DFT results

r2SCAN gives 193Ir Mössbauer spectroscopy of GaIr4La2Si3 [P-4m2] a ⟨δ⟩ relative to Ir metal of 0.60 mm/s.
r2SCAN gives the 193Ir Mössbauer spectrum of TaNb4Ir5 [P4/mmm] a ⟨δ⟩ relative to Ir metal of 1.06 mm/s.
r2SCAN predicts that 193Ir Mössbauer spectroscopy of Cr5GaIr6 [Immm] has a ⟨δ⟩ relative to Ir metal of 0.76 mm/s.
r2SCAN gives 193Ir Mössbauer spectroscopy of Al2CrCuIr2Zr2 [P-4m2] a ⟨δ⟩ relative to Ir metal of 0.97 mm/s.
r2SCAN gives 193Ir Mössbauer spectroscopy of Al2Ir3Zn [P4/mmm] a ⟨δ⟩ relative to Ir metal of -0.68 mm/s.
r2SCAN predicts that 193Ir Mössbauer spectroscopy of Hf4Ir5Y [P4/mmm] has a ⟨δ⟩ relative to Ir metal of 1.26 mm/s.
r2SCAN predicts that 193Ir Mössbauer spectroscopy of Ge2Ir2TaV [Pm] has a ⟨δ⟩ relative to Ir metal of 1.35 mm/s.
r2SCAN gives 193Ir Mössbauer spectroscopy of Ir3Zn5 [Cmmm] a ⟨δ⟩ relative to Ir metal of -0.97 mm/s.
r2SCAN predicts that 193Ir Mössbauer spectroscopy of GeIr4La2Sb3 [P-4m2] has a ⟨δ⟩ relative to Ir metal of -0.59 mm/s.
r2SCAN gives 193Ir Mössbauer spectroscopy of Co3Ir12Rh [P4/mmm] a ⟨δ⟩ relative to Ir metal of 0.37 mm/s.
r2SCAN predicts that the 193Ir Mössbauer spectrum of HfZrIr6 [P4/mmm] has a ⟨δ⟩ relative to Ir metal of 0.57 mm/s.
r2SCAN gives the 193Ir Mössbauer spectrum of Cr2Ir3Zn [P4/mmm] a ⟨δ⟩ relative to Ir metal of 0.71 mm/s.
r2SCAN predicts that the 193Ir Mössbauer spectrum of Sc2ZrIr3 [Cmmm] has a ⟨δ⟩ relative to Ir metal of 1.27 mm/s.
r2SCAN predicts that 193Ir Mössbauer spectroscopy of Ir2Si2Sm [P4/nmm] has a ⟨δ⟩ relative to Ir metal of 0.67 mm/s.
r2SCAN gives 193Ir Mössbauer spectroscopy of AuGa4Ir3Sr2 [P-4m2] a ⟨δ⟩ relative to Ir metal of 0.66 mm/s.
r2SCAN gives 193Ir Mössbauer spectroscopy of Ir4Sc3Zn [P4/mmm] a ⟨δ⟩ relative to Ir metal of 0.52 mm/s.
r2SCAN predicts that 193Ir Mössbauer spectroscopy of Ir6Si4Y [P-6m2] has a ⟨δ⟩ relative to Ir metal of -0.51 mm/s.
r2SCAN predicts that 193Ir Mössbauer spectroscopy of AlCa2Ir3Si4 [P-4m2] has a ⟨δ⟩ relative to Ir metal of 1.02 mm/s.
r2SCAN predicts that 193Ir Mössbauer spectroscopy of Ir3MgTi2 [P4/mmm] has a ⟨δ⟩ relative to Ir metal of 1.00 mm/s.
r2SCAN predicts that the 193Ir Mössbauer spectrum of Ir5GaAl4 [P4/mmm] has a ⟨δ⟩ relative to Ir metal of -0.69 mm/s.
r2SCAN gives 193Ir Mössbauer spectroscopy of CoFeIr2Nb2Zn2 [P-4m2] a ⟨δ⟩ relative to Ir metal of 1.09 mm/s.
r2SCAN predicts that the 193Ir Mössbauer spectrum of Ca2FeIr3Si4 [P-4m2] has a ⟨δ⟩ relative to Ir metal of 1.23 mm/s.
r2SCAN predicts that 193Ir Mössbauer spectroscopy of Al3Ir4Zn [Pmmm] has a ⟨δ⟩ relative to Ir metal of -0.64 mm/s.
r2SCAN gives 193Ir Mössbauer spectroscopy of Ir4Nb5Ru [P4/mmm] a ⟨δ⟩ relative to Ir metal of 1.08 mm/s.